First-principles data

amorphous Ga-Zn oxide (Ga:Zn = 2:1), Zn atom (neighbours O at 1.93, 1.94, 1.98 and 2.06 Å; nearest metal Ga at 3.06 Å; 2.32 Å from the defect) at interstitial H (charge +1; as a hydroxyl; nearest metals Zn at 2.3 Å, Ga at 2.4 Å, Zn at 2.6 Å, Zn at 2.8 Å and Ga at 3.1 Å) by LAK ΔSCF on r2SCAN geometries (remark: not checked against measurements; a learned potential made the glass; without the cell's charged background, about 0.2 eV higher per unit of positive charge) -> core-level Zn 2p binding-energy shift (relative to its element's mean in the defect-free film) 0.30 eV